{"formula": "Cl6 Hf2 Li1", "sg": "P-31m", "case": "at 1 GPa", "xc": "DFT-HSE06", "theoretical band gap [eV]": 0.00}